compound; space group; case; method; remark; E_surf [J/m2]
SrNiCuSi; P-6m2; (11-20) surface, 4.0 Å film; DFT-r2SCAN; -; 1.20
tetragonal Zr3NbPd2(110); #123; 9.5-Å-thick slab; DFT-r2SCAN; -; 1.71
tetragonal Hf2MoPd(110); #123; 9.3-Å-thick slab; r2SCAN+SOC; doubtful: it includes the strain energy of another functional's geometry; 2.20
monoclinic FePdNi4(100); #12; 7.5-Å-thick slab; EAM (force field); -; 1.90
rhombohedral RbLi2SbBr6(10-10); #148; 7.9-Å-thick slab; DFT-HSE06; doubtful: it includes the strain energy of another functional's geometry; 0.12
orthorhombic BaCrO4 (barium chromate(VI)); #62; (100)-oriented surface, 4.5-Å-thick slab; DFT-HSE06; -; 0.34
orthorhombic Mg4La2PtAg(110); #38; 7.8-Å-thick slab; r2SCAN+D3(BJ); -; 1.34
monoclinic Zr2Ti4MoN7(100); #12; 9.6-Å-thick slab; AM05; doubtful: it includes the strain energy of another functional's geometry; 2.17
tetragonal TiNi4(110); #87; 15.9-Å-thick slab; HSE12s; doubtful: it includes the strain energy of another functional's geometry; 2.18
orthorhombic YPd2Ga(100); #62; 7.3-Å-thick slab; r2SCAN+D3(BJ)-ATM; -; 1.78
hexagonal Co2Pd(10-10); #189; 11.7-Å-thick slab; CHGNet 0.3.0 (machine-learned potential); -; 1.23
rhombohedral Pt2PdGe4(11-20); #166; 9.9-Å-thick slab; DFT (LDA); doubtful: it includes the strain energy of another functional's geometry; 1.16